{"formula": "AgCu4Sn", "sg": "F-43m", "xc": "PBEsol", "density of states within about 0.2 eV of the Fermi level [states/eV per atom]": 0.387, "Drude plasma energy (mean over directions) [eV]": 6.709, "resistivity times mean free path, ρλ (mean over directions) [10⁻¹⁶ Ω m²]": 9.385}